PET-OMat-S (machine-learned potential) predicts that the v(Si)⁰ defect (site 1 of 2) in orthorhombic GeSiO4 (space group Pmmm) (36 atoms per supercell, pure elements as reference) has a formation enthalpy of 13.6 eV. r2SCAN meta-GGA gives the Se(i)⁰ defect in monoclinic zirconium triselenide (space group P21/m) (supercell size: 32 atoms, chemical potential limit: Se-rich) (remark: doubtful: it includes the strain energy of another functional's geometry) a formation enthalpy of 2.3 eV. vdW-DF-cx gives the v(Ti)⁰ defect in trigonal TiSn2S6 (space group P-3m1) (36 atoms per supercell, pure elements as reference) (remark: doubtful: it includes the strain energy of another functional's geometry) a formation enthalpy of 6.4 eV. MACE-MPA-0 (machine-learned potential) gives the Ta(Hf)⁰ defect in cubic HfTa3C4 (space group Pm-3m) (32 atoms per supercell, pure elements as reference) a formation enthalpy of 1.0 eV. MACE-MPA-0 (machine-learned potential) gives a neutral Na vacancy in rock-salt NaCl (space group Fm-3m) (32-atom cell, Na-rich) a formation enthalpy of 3.7 eV. r2SCAN meta-GGA gives a neutral Y vacancy in C15 YIr2 (space group Fd-3m) (24-atom cell, Y-rich) a formation enthalpy of 3.5 eV. DFT (PBEsol) predicts that the v(N)⁰ defect (site 3 of 4) in rhombohedral InGa5N6 (space group R3) (24 atoms per supercell, pure elements as reference) has a formation enthalpy of 3.0 eV. DFT (PBE) predicts that the v(As)⁰ defect in trigonal CaMg2As2 (space group P-3m1) (30 atoms per supercell, pure elements as reference) has a formation enthalpy of 3.6 eV. r2SCAN meta-GGA predicts that the N(i)⁰ defect in rhombohedral tetraindium tritelluride (space group R-3m) (supercell size: 28 atoms, chemical potential limit: Te-rich) (remark: doubtful) has a formation enthalpy of 1.1 eV. r2SCAN meta-GGA predicts that the Ge(Sc)⁰ defect (site 2 of 2) in tetragonal GeSc2Te4 (space group I-4m2) (35 atoms per supercell, pure elements as reference) has a formation enthalpy of 3.9 eV. DFT-LDA gives a neutral Mo vacancy (next to 6 S) in Mo2S2SeTe (space group P3m1) (24-atom cell, from the pure elements) (remark: doubtful: it includes the strain energy of another functional's geometry) a formation enthalpy of 6.8 eV. DFT (PBEsol) gives the v(Cu)⁰ defect in cubic cuprous oxide (space group Pn-3m) (supercell size: 24 atoms, chemical potential limit: O-rich) a formation enthalpy of -0.2 eV. DFT (PBE) gives the v(Au)⁰ defect in rhombohedral Zr2IrAuSn2 (space group R3m) (24 atoms per supercell, pure elements as reference) (remark: doubtful: it includes the strain energy of another functional's geometry) a formation enthalpy of 2.0 eV. SevenNet-l3i5 (machine-learned potential) gives the v(Pd)⁰ defect in tetragonal Fe2PtPd (space group I4/mmm) (32 atoms per supercell, pure elements as reference) a formation enthalpy of 1.9 eV. PBE+D3(BJ) predicts that the As(Al)⁰ defect (4-fold site) in orthorhombic Al3N2As (space group Imm2) (30 atoms per supercell, pure elements as reference) (remark: doubtful: it includes the strain energy of another functional's geometry) has a formation enthalpy of 2.4 eV. DFT (PBE) gives a neutral Ta vacancy in rock-salt TaC (space group Fm-3m) (32-atom cell, Ta-rich) a formation enthalpy of 4.0 eV. SevenNet-0 (machine-learned potential) predicts that the v(Sb)⁰ defect in cubic Li2PtSb (space group F-43m) (32 atoms per supercell, pure elements as reference) has a formation enthalpy of 1.0 eV. r2SCAN meta-GGA predicts that a neutral Si-on-Ge antisite in Ti2SiGe (space group C2/m) (under +2.4% of biaxial strain in the (001) plane (on the ordered crystal's own axes), 36-atom cell, from the pure elements) has a formation enthalpy of -0.4 eV. MS2 predicts that the v(Ge)⁰ defect (next to 1 Ge and 3 Si) in trigonal SiGe (space group P3m1) (supercell size: 32 atoms, chemical potential limit: Ge-rich) (remark: doubtful: it includes the strain energy of another functional's geometry) has a formation enthalpy of 3.5 eV. DFT (PBEsol) gives the v(Zr)⁰ defect in orthorhombic ZrTiSi2 (space group Pmc21) (32 atoms per supercell, pure elements as reference) a formation enthalpy of 3.8 eV. MACE-MPA-0 (machine-learned potential) gives the Si(Ge)⁰ defect (site 3 of 6) in monoclinic Ge3Si4 (space group Cm) (supercell size: 42 atoms, chemical potential limit: Si-rich) a formation enthalpy of 0.0 eV. DFT (PBEsol) predicts that the v(Si)⁰ defect (next to 3 Ge and 1 Si) in rhombohedral GeSi3 (space group R3m) (supercell size: 28 atoms, chemical potential limit: Si-rich) (remark: doubtful: it includes the strain energy of another functional's geometry) has a formation enthalpy of 3.1 eV. DFT (PBEsol) predicts that the N(i)⁰ defect in w-aluminum nitride (supercell size: 48 atoms, chemical potential limit: N-rich) has a formation enthalpy of 4.6 eV. MACE-MPA-0 (machine-learned potential) gives a neutral N vacancy (next to 3 Nb and 3 V) in V2NbN3 (space group P-6m2) (24-atom cell, from the pure elements) a formation enthalpy of 2.4 eV.